formula  space group  case  method  result
NiV$_{12}$Si$_{3}$  Pmmm, no. 47  neutral silicon vacancy (site 2 of 2), 32-atom cell  r2SCAN  mean outward displacement of first-shell atoms from the defect site 0.044 angstrom; largest host-atom relaxation distance 0.104 angstrom
Cu$_{3}$AsS$_{4}$  I$\bar{4}$2m, no. 121  germanium atom occupying an arsenic lattice site, 1 in 4  r2SCAN  substitution energy -1.22 eV
FeMn$_{2}$Ge$_{3}$  Cmmm, no. 65  -  HSE06  N(E) within ~0.4 eV of E$_{F}$ 0.343 states/eV per atom; spin polarisation of the electronic states near the Fermi level 7.06 %; largest atomic spin magnetic moment 3.256 μ_B
Mg$_{2}$OS  Pmmn, no. 59  polonium atom occupying a sulfur lattice site, 1 in 8  HSE06  calculated widest gap in the density of states around E$_{F}$ 3.779 eV; calculated E$_{LUMO}$ − E$_{HOMO}$ 3.779 eV